* isolated slab with 8 metal-atom layers built from bulk ferroelectric Pca21 HfO2 in the (001) orientation, polar axis: c, supercell: 1×2, negative-to-positive face transfer: 1 O²⁻ per 52 Å²: r²SCAN+rVV10 (remark: not checked against measurements) average Bader charge on the cations of cation plane 7, counting from the surface with positive polarization charge 2.66 e, average Bader charge on the cations of cation plane 8, counting from the surface with positive polarization charge 2.58 e